DFT results

wurtzite GaN [P63mc], Co on Ga's site, charge +1, spin 5/2, about C3v symmetry, nucleus: N with 1 Co at 1.91 Å and 3 Ga at 1.98 to 1.99 Å, 1.91 Å from the atom with the most spin, mean of 3 alike
functional: HSE06
principal ¹⁴N hyperfine value (smallest in size): 4.94 MHz
principal ¹⁴N hyperfine value (middle in size): 5.17 MHz
principal ¹⁴N hyperfine value (largest in size): 11.1 MHz
core-polarization part of the isotropic ¹⁴N hyperfine coupling: -3.76 MHz

wurtzite AlN [P63mc], O on N's site next to Zr on Al's site, charge +1, spin 1/2, about Cs symmetry, nucleus: N with 3 Al at 1.87 to 1.88 Å and 1 Zr at 2.21 Å, 2.21 Å from the atom with the most spin
functional: HSE06
principal ¹⁴N hyperfine value (smallest in size): 1.15 MHz
principal ¹⁴N hyperfine value (middle in size): -4.31 MHz
principal ¹⁴N hyperfine value (largest in size): -4.64 MHz
core-polarization part of the isotropic ¹⁴N hyperfine coupling: -0.82 MHz